Simulation summary

[MEAM (force field)] Ni4Cu5 (space group I4/mmm): average volume per atom = 11.4 Å3/atom
[Stillinger-Weber (force field)] Zn₄Cd₂S₂Te₃Se (space group C2) (remark: doubtful: it relaxed to a cell whose proportions differ from the given one's by over 8%): highest Γ-point phonon frequency of the simulation cell = 397.9 1/cm
[MS-PBEl] Al₅AsSb₄ (space group Imm2), (100)-oriented surface, 8.6 Å thick: ionization energy = 5.09 eV
[HSE06] Ni₃Si₄ (space group C2/m): average DOS within approximately ±0.4 eV of the Fermi level = 0.243 states/eV per atom